At the ωB97M-V/SMD//B3LYP-D4 with no outer waters level, aqueous-phase [RuBr2(H2O)4]+ (octahedral coordination, spin doublet) shows an intrinsic atomic orbital charge on Ru of 1.14 e, a mean intrinsic atomic orbital charge per Br ligand of -0.48 e, a mean intrinsic atomic orbital charge per water ligand of 0.20 e, an intrinsic atomic orbital charge on the most positive H of 0.448 e and a spin population on Ru of 0.91.
According to ωB97M-V/SMD//B3LYP-D4 with no outer waters, the Ru(C6H4O2)2(OH)(H2O)²⁻ ion in water solution (octahedral, doublet, ligand bound by 4 phenolic O; ligand, in any protonation state: catecholate) has an intrinsic atomic orbital charge on Ru of 1.25 e, a mean intrinsic atomic orbital charge per catecholate ligand of -1.40 e, an intrinsic atomic orbital charge on the water ligand of 0.14 e, an intrinsic atomic orbital charge on the hydroxide ligand of -0.59 e, an intrinsic atomic orbital charge on the most positive H of 0.431 e and a spin population on Ru of 0.83.